First-principles data

Crystal; Symmetry; System; Method; Result
Ta₃W₄Cr; P4/mmm, tetragonal; substitutional manganese on the chromium site, 1 in 4; r2SCAN meta-GGA; "lattice constant a 3.174 Å; lattice parameter c 12.72 Å; average distance from the dopant site to its 8 nearest neighbors 2.670 Å; volumetric strain based on volume per atom -0.096 %"
Nb₄SiC₂P; P6̄m2, hexagonal; substitutional arsenic on the silicon site, 1 in 4; r2SCAN meta-GGA; "lattice constant a 3.293 Å; lattice parameter c 11.79 Å; average distance from the dopant site to its 6 nearest neighbors 2.658 Å; volumetric strain based on volume per atom 0.369 %"
CaGeP₂O₈; C2/c, monoclinic; -; HSE06 hybrid DFT; "lattice constant a 15.87 Å; b 5.075 Å; lattice parameter c 7.827 Å"
ZrNbAlC; P63mc; Ta substituting for Nb, 1 in 8; r2SCAN meta-GGA; "lattice constant a 3.191 Å; lattice parameter c 14.33 Å; average distance from the dopant site to its 3 nearest neighbors 2.179 Å; volumetric strain based on volume per atom -0.134 %"